DFT results

## ScNi4Rh (space group F-43m)
PBEsol results
net spin moment: 0.28 Bohr magnetons per atom

## F2Mg (space group I4/m)
HSE06 results
calculated band gap: 9.35 eV
experiment: F2Mg (P42/mnm): optical gap = 11.8 eV (single crystal)

## NaNdS2 (space group R-3m)
r2SCAN+rVV10 results
remark: 4f moments left out
net spin moment: 0.00 Bohr magnetons per atom

## KBa2LaS4 (space group Cmmm)
r2SCAN+rVV10 results
net spin moment: 0.00 Bohr magnetons per atom

## Fe2HfN3 (space group R3m)
r²SCAN results
atomic volume: 11.3 A^3/atom

## ClF5Ti2 (space group C2/m)
r2SCAN+rVV10 results
net spin moment: 0.25 Bohr magnetons per atom

## ScHfCo6B4 (space group P6/mmm)
r²SCAN results
shear modulus G: 149.2 GPa
Young's modulus (Y): 371 GPa

## Heusler CuNi2Sn
the RPA on formation and cohesion (on PBEsol's orbitals) results
remark: from white Sn
RPA formation energy: -0.18 eV/atom

## Cs6PtTe2 (space group Immm)
PBE results
atomic volume: 55.9 A^3/atom

## FeKS2 (space group C2/c), transition: Néel
r2SCAN linear response, mean field results
mean-field Néel temperature T_N from linear-response theory: 1998 K

## CdF9Ni2 (space group P1)
r2SCAN+U results
ΔHf: -1.84 eV/atom

## Hf2Ni3Si (space group P6_3/mmc)
r²SCAN results
calculated band gap: 0.00 eV